Simulation summary

1. MnP-type iron arsenide in Pnma, no. 62, [001]–[100] shear strain: +1.2%: PET-OMat-S (machine-learned potential) energy relative to the unstrained cell 0.728 meV/atom, shear stress 1.417 GPa
2. C14 TiZn2 in P63/mmc, no. 194, +3% equibiaxial strain in (0001): BLYP energy relative to the unstrained cell 15.75 meV/atom, mean in-plane stress, positive in tension 5.087 GPa
3. monoclinic Pb6SeTe5 in C2/m, no. 12, -1.2% equibiaxial strain in (100): GFN1-xTB (tight binding) energy relative to the unstrained cell 1.969 meV/atom, mean in-plane stress, positive in tension -0.889 GPa
4. hexagonal NbMnSi in P-62m, no. 189, +3% equibiaxial strain in (0001): PET-OMat-S (machine-learned potential) energy relative to the unstrained cell 18.41 meV/atom, mean in-plane stress, positive in tension 7.448 GPa